Calculated properties

Compound & System & Method & Remark & Result \\
\hline
amorphous oxide with a metal composition of In:Ga:Zn = 3:1:2 & O atom (of those within 4 Å) whose 1s level changes most at an O vacancy (charge +2) & r²SCAN with half a core hole & such values missed their lab check; a learned potential made the glass; some sites aren't minima in HSE06; some sites include a lasting rearrangement of the glass & normalized first moment of the O K-edge absorption spectrum over 528–548 eV (1 eV broadening, calibrated to the measured ZnO peak, 6-site average for O bound to 2 In, 1 Ga and 1 Zn) 538.70 eV; centre of gravity of the oxygen K-edge absorption spectrum in the range 528–548 eV (broadened by 1 eV, calibrated to the experimental ZnO peak), mean for the 5 sites with 2 In and 2 Zn nearest neighbours 538.41 eV; O K-edge XAS centroid (528–548 eV, 1 eV broadening, calibrated to the measured ZnO peak, averaged over the 3 O sites bonded to 3 In) 538.18 eV; normalized first moment of the O K-edge absorption spectrum over 528–548 eV (1 eV broadening, calibrated to the measured ZnO peak, 3-site average for O bound to 1 In, 1 Ga and 1 Zn) 538.58 eV; mean change in the oxygen K-edge X-ray absorption onset energy of the same atom on introducing the defect (29 sites) -0.11 eV; displacement of the oxygen K-edge absorption threshold energy from the same atom's defect-free value, minimum over 29 sites -1.53 eV \\
amorphous InZnO_x (In/Zn = 5/1) & random O atom, pristine & LAK with a full core hole on r²SCAN geometries & such values missed their lab check; a learned potential made the glass & centre of gravity of the oxygen K-edge absorption spectrum in the range 528–548 eV (broadened by 1 eV, calibrated to the experimental ZnO peak), mean for the 3 sites with 2 In and 2 Zn nearest neighbours 538.32 eV; O K-edge XAS centroid (528–548 eV, 1 eV broadening, calibrated to the measured ZnO peak, averaged over the 17 O sites bonded to 3 In) 538.22 eV; centre of gravity of the oxygen K-edge absorption spectrum in the range 528–548 eV (broadened by 1 eV, calibrated to the experimental ZnO peak), mean for the 16 sites with 3 In and 1 Zn nearest neighbours 538.30 eV; O K-edge XAS centroid (528–548 eV, 1 eV broadening, calibrated to the measured ZnO peak, averaged over the 18 O sites bonded to 4 In) 538.20 eV \\